{"formula": "GeBi2Sb2Te7", "sg": "P3m1", "xc": "DFT (LDA)", "computed widest gap near the Fermi level [eV]": 0.239, "computed gap between filled and empty levels [eV]": 0.239}